Simulation summary

r2SCAN+rVV10 predicts that a polar Pca2_1 ZrO₂(111) slab between the (0001) faces of two ruthenium electrodes shorted together (hcp ruthenium constrained to the film's in-plane cell, film 10 cationic layers thick, one domain, sharp interfaces, polarization defined against the cubic fluorite parent) (remark: not checked against measurements) has an out-of-plane electric field E_film (negative if opposed to the polarization P) of 0.9 MV/cm.